formula & symmetry & theory & result \\
\hline
MgHgSe$_{2}$ & I$\bar{4}$2d, No. 122 & r²SCAN+rVV10 & density 5.79 g/cc; energy relative to the most stable decomposition products 36 meV/atom; atomisation energy per atom 2.82 eV atom⁻¹ \\
Ti$_{3}$Rh$_{2}$Al & Fd$\bar{3}$m, No. 227 & r²SCAN & density 6.68 g/cc; atomisation energy per atom 5.48 eV atom⁻¹; total DOS at the Fermi energy 0.709 per eV per atom \\